Computed values

Task: estimate the r2SCAN+rVV10 result for a shorted BaTiO3-based FeCAP (P4mm phase, (001) orientation) with V(001) electrodes (16 cation planes thick, ending in TiO2 below and BaO above, bcc V strained to fit the film, abrupt single-domain model, polarized away from the top interface, planes counted from the interface that the polarization points away from) (remark: not checked against measurements; the electrode is strained by up to 5.9%).
Answer: average Bader charge of the cations in cation plane 1 1.43 e, average Bader charge of the cations in cation plane 2 2.21 e, average Bader charge of the cations in cation plane 3 1.56 e, average Bader charge of the cations in cation plane 4 2.25 e, average Bader charge of the cations in cation plane 5 1.56 e and average Bader charge of the cations in cation plane 6 2.27 e

Task: estimate the transition-state theory with Eckart tunneling on ωB97M-V//ωB97X-D3(BJ) result for the protonolysis channel of the gas-phase PtCl2(CO)2 + CH3CH(CH3)OH reaction leading to Pt(CH3CH(CH3)O)Cl(CO)2 + HCl (remark: this method missed its lab check on rates).
Answer: log₁₀ reaction probability per collision (100 °C, high-pressure limit) -17.4, log₁₀ reaction probability per collision (200 °C, high-pressure limit) -15.1, log₁₀ reaction probability per collision (300 °C, high-pressure limit) -13.6 and log₁₀ reaction probability per collision (400 °C, high-pressure limit) -12.5